InAuNi [Imma, no. 74], uniaxial [010] strain of +3%
functional: r2SCAN meta-GGA
volume: 18 Å³ per atom

CuRhMo [Imm2, no. 44]
functional: HSEsol
volume: 13 Å³ per atom